- intermetallic ZrNiAu(1 1 2) (space group Pnma, no. 62), spin-paired calculation: r2SCAN meta-GGA γ_surf 1.7 J m⁻²
- ordered HgTe0.8S0.2(1 2 1) (space group Imm2, no. 44): r2SCAN+rVV10 γ_surf 0.3 J m⁻²
- zinc scandium sulfide ZnSc2S4 (space group Fd-3m, no. 227), (3 1 1) surface: r2SCAN meta-GGA γ_surf 0.8 J m⁻²
- Ni2O(PO4) (space group Pnma, no. 62), (1 0 0) surface: r2SCAN meta-GGA γ_surf 1.1 J m⁻²
- PtC8S4F12 (space group P21/c), (100) surface: r2SCAN+D4 γ_surf 0.1 J m⁻²
- tetragonal SiS2 (space group I-42d), (112) surface: r2SCAN meta-GGA γ_surf 0.7 J m⁻²
- Ir2NiSi (space group I4/mcm), (211) surface: r2SCAN meta-GGA γ_surf 2.6 J m⁻²
- CaAg8Mg15Ga8Te32(2 1 1) (space group I-4, no. 82): r2SCAN meta-GGA γ_surf 0.4 J m⁻²
- intermetallic Sr3Ag2Ga9(0 1 1) (space group Immm, no. 71): r2SCAN meta-GGA γ_surf 0.8 J m⁻²
- Cs2LiSbCl6(1 1 1) (space group Fm-3m, no. 225): r2SCAN+rVV10 γ_surf 0.2 J m⁻²
- ordered Sn0.125Ge0.875(1 1 1) (space group P-43m, no. 215): r2SCAN+rVV10 γ_surf 1.3 J m⁻²
- Mn3Co4Ge (space group I4/mmm), (112) surface: RPBE γ_surf 2.1 J m⁻²
- K2Mg3SiP4(0 1 0) (space group C222, no. 21): r2SCAN meta-GGA (remark: may be polar) γ_surf 0.8 J m⁻²
- thorium tin nitride Th2SnN2 (space group I4/mmm, no. 139), (1 0 3) surface: r2SCAN meta-GGA γ_surf 0.7 J m⁻²
- copper mercury aluminum telluride CuHg2AlTe4 (space group Pmn2_1, no. 31), (1 1 0) surface: r2SCAN meta-GGA γ_surf 0.1 J m⁻²
- intermetallic Dy2Au3Ga5(1 0 1) (space group Ibam, no. 72): r2SCAN meta-GGA γ_surf 1.0 J m⁻²